Simulation summary

| crystal | space group | system | functional | remark | result | experiment |
|---|---|---|---|---|---|---|
| wurtzite InN | P63mc | (11-20) surface, 8.8 Å film | DFT (PBEsol) | - | E_vac − E_VBM 5.39 eV | - |
| Cd3S2Se | P3m1 | Ga substituting for Cd (next to 3 S and 1 Se), 8.33% Ga | DFT (r2SCAN) | - | a-axis lattice constant 4.207 Å; lattice constant c 10.31 Å; average distance from the impurity site to the 4 nearest atoms 2.419 Å; lattice volume change on a per-atom basis -0.581 % | - |
| TaFe | Pm3̄m, cubic | - | EAM (force field) | - | mean atomic volume 13.8 Å^3/atom | - |
| HfZr2SnO8 | P-1 | - | DFT (PBEsol) | - | mean bond length at the Sn site for 6-fold coordination 2.074 Å | - |
| Li₃LaCSe | Cm, monoclinic | P_Se, site fraction 1/4 | hybrid DFT (HSE06) | doubtful | net spin magnetic moment per cell 0.252 Bohr magnetons; largest local magnetic moment (spin contribution) 0.079 Bohr magnetons | - |
| 3R-Ta₂CS₂ | R3̄m, rhombohedral | isolated sheet, 2-layer-thick film | DFT (PBE) | - | density of states within about 0.2 eV of the Fermi energy 0.259 states/eV per atom | - |
| Ca₂Co₂O₅ | Pbam, orthorhombic | - | hybrid DFT (HSE06) | - | largest local magnetic moment (spin contribution) 1.728 Bohr magnetons | - |
| monoclinic KO₃Cl | P2₁/m, monoclinic | (010) surface plane, film thickness 14.0 Å | DFT (PBEsol) | - | electron affinity χ 1.59 eV | - |
| Ni3In2S2 | R-3m | neutral Ni-on-In antisite (6-fold site), 28-atom cell, from the pure elements | SevenNet-0 (machine-learned potential) | - | E_f 2.01 eV | - |
| Co₃Pd₂ | C2/m, monoclinic | - | MEAM (force field) | - | Hill-averaged shear modulus G_H 126.7 GPa; VRH Young's modulus 330.1 GPa; ν (Hill average) 0.303; polycrystalline P-wave velocity 6.610 km/s; v_t (polycrystal) 3.517 km/s; Debye temperature from elastic wave velocities 502.3 K | - |
| tetragonal AgInS₂ | - | - | DFT (r2SCAN) | - | a-axis lattice constant 5.892 Å; lattice constant c 11.33 Å; density 4.843 g/cc; ⟨d_NN⟩ 2.500 Å; minimum nearest-neighbour distance 2.480 Å | a = 5.82 Å (chalcopyrite, 300 K), density 5 g/cm³ (chalcopyrite, low-temperature form) |
| HfSn₂S₆ | C2/m, monoclinic | isolated sheet, 1 layer thick | HSE06@PBE | - | calculated band gap 1.88 eV | - |
| SiGeO₄ | I4₁md, tetragonal | (110) surface plane, film thickness 8.6 Å | DFT (PBE) | - | E_vac − E_VBM 8.67 eV | - |
| Ni | Fm3̄m, cubic | neutral Oᵢ, 27-site supercell | DFT (PBE) | - | density of states within about 0.4 eV of the Fermi energy 1.530 states/eV per atom; spin polarization P close to the Fermi level -65.73 %; net spin magnetic moment per cell 17.3 Bohr magnetons; largest local magnetic moment (spin contribution) 0.661 Bohr magnetons | - |
| Pb₅Sb | R32, rhombohedral | (101̄0) surface plane, film thickness 3.4 Å | DFT (LDA) | - | electron work function 4.03 eV | - |
| HfTiO₄ | P2₁/m, monoclinic | F_O (site 2 of 4), doped with 6.25% fluorine | DFT (PBEsol) | - | net spin magnetic moment per cell 1 Bohr magnetons; largest local magnetic moment (spin contribution) 0.481 Bohr magnetons | - |
| Y₄InAlN₆ | P3m1, trigonal | neutral Vac_N (site 4 of 6), 36 atoms per supercell, pure elements as reference | PET-OMat-S (machine-learned potential) | - | E_f 3.00 eV | - |
| SrMgSe₂ | P4/mmm, tetragonal | - | hybrid DFT (HSE06) | doubtful: it includes the strain energy of another functional's geometry | alloy formation enthalpy from the Fm3̄m parent compounds MgSe and SrSe 173.1 meV atom⁻¹ | - |
| InGa2Al2Sb2As3 | Cm | - | DFT (PBE) | - | alloy formation enthalpy from the Cm parent compounds InGa₂Al₂Sb₅ and InGa₂Al₂As₅ 13.46 meV atom⁻¹ | - |
| SnPb₅Ge₆Si₈ | Pm, monoclinic | - | DFT (LDA) | doubtful: it includes the strain energy of another functional's geometry | E_form 0.29 eV atom⁻¹ | - |
| rhombohedral CsGeCl₃ | R3m, rhombohedral | (112̄0) surface plane, film thickness 3.9 Å | DFT (r2SCAN) | - | calculated band gap 3.93 eV | - |
| face-centered cubic Pt | - | neutral Hᵢ, 27 atoms per supercell, pure elements as reference | DFT (PBEsol) | - | E_f 0.46 eV | - |
| ZrNbO₄ | P4̄m2, tetragonal | neutral Vac_Zr, 24 atoms per supercell, pure elements as reference | DFT (PBE) | - | E_f 4.10 eV | - |
| Al₇Ga | Fm3̄m, cubic | - | DFT (r2SCAN) | - | density 3.365 g/cc; ⟨d_NN⟩ 2.826 Å; a-axis lattice constant 7.992 Å; mean bond length at the Al site for 12-fold coordination 2.826 Å; mean bond length at the Ga site for 12-fold coordination 2.826 Å | - |